Computed values

rhombohedral Al10MgO16 (space group R3m), element: Al by r2SCAN-L → change of ²⁷Al's mean shielding with volume 0.32 ppm per %, Ω_max(²⁷Al) 21 ppm